Simulation summary

Compound, Space group, Case, Method, Remark, Result
ordered In0.5Ga0.5Se, P3m1, "2D sheet, 1 layer", r2SCAN+D3(BJ), -, mean distance to the nearest neighbour 2.556 Å; height between the outermost atoms 5.073 Å; lattice constant a 3.877 Å
hexagonal perovskite cesium vanadium trichloride, -, "(11-20) facet, 7.2 Å film", HSE06, not the ground state, mean distance to the nearest neighbour 2.673 Å; distance between the film's outermost nuclei 6.614 Å; shortest distance between two atoms 2.453 Å
MoCo3Ni4, I4/mmm, "(100) facet, 5.2 Å film", r2SCAN, -, mean distance to the nearest neighbour 2.444 Å; distance between the film's outermost nuclei 3.678 Å; shortest distance between two atoms 2.411 Å
CuFe2S3, Pnma, "(010) facet, 9.6 Å film", r2SCAN, -, mean distance to the nearest neighbour 2.149 Å; distance between the film's outermost nuclei 8.830 Å; shortest distance between two atoms 2.113 Å
SrMgZn2Si2, P-3m1, "(11-20) facet, 6.3 Å film", r2SCAN, -, mean distance to the nearest neighbour 2.641 Å; distance between the film's outermost nuclei 4.500 Å; shortest distance between two atoms 2.460 Å
BiSbS2I2, Pmn2_1, "2D sheet, 1 layer", r2SCAN+D3(BJ), -, mean distance to the nearest neighbour 2.736 Å; height between the outermost atoms 6.973 Å; lattice constant a 4.116 Å; lattice constant b 10.47 Å
Y3Sc2InN6, C2/m, "(100) surface, 10.0 Å film", r2SCAN, -, mean distance to the nearest neighbour 2.161 Å; distance between the film's outermost nuclei 8.370 Å; shortest distance between two atoms 2.067 Å
Pt2AuZn3, P4/mmm, "(110) surface, 4.0 Å film", r2SCAN, -, mean distance to the nearest neighbour 2.639 Å; distance between the film's outermost nuclei 2.497 Å; shortest distance between two atoms 2.607 Å
MoCo2Pt, I-4m2, "(100) facet, 7.3 Å film", r2SCAN, -, mean distance to the nearest neighbour 2.564 Å; distance between the film's outermost nuclei 5.552 Å; shortest distance between two atoms 2.525 Å
NbSe4, P4/mcc, "(100) facet, 11.8 Å film", PBEsol, -, mean distance to the nearest neighbour 2.575 Å; distance between the film's outermost nuclei 9.660 Å; shortest distance between two atoms 2.471 Å
Ba2MgAl2As4, C2/m, "(010) facet, 6.1 Å film", r2SCAN, -, mean distance to the nearest neighbour 2.619 Å; distance between the film's outermost nuclei 4.373 Å; shortest distance between two atoms 2.296 Å
IrSi (iridium monosilicide), P2_1/c, "(100) facet, 12.6 Å film", r2SCAN, -, mean distance to the nearest neighbour 2.403 Å; distance between the film's outermost nuclei 10.77 Å; shortest distance between two atoms 2.397 Å
Ru4RhAl5, P4/m, "(110) surface, 9.4 Å film", r2SCAN, -, mean distance to the nearest neighbour 2.516 Å; distance between the film's outermost nuclei 8.243 Å; shortest distance between two atoms 2.465 Å
ZrRhCuSi2, I-4m2, "(100) surface, 7.5 Å film", r2SCAN, -, mean distance to the nearest neighbour 2.411 Å; distance between the film's outermost nuclei 6.115 Å; shortest distance between two atoms 2.266 Å
V4Cr3, Cm, "(010) facet, 5.8 Å film", r2SCAN, -, mean distance to the nearest neighbour 2.309 Å; distance between the film's outermost nuclei 4.424 Å; shortest distance between two atoms 2.184 Å
UAsS, P4/nmm, "(100) surface, 7.6 Å film", PBEsol, -, mean distance to the nearest neighbour 2.680 Å; distance between the film's outermost nuclei 5.920 Å; shortest distance between two atoms 2.643 Å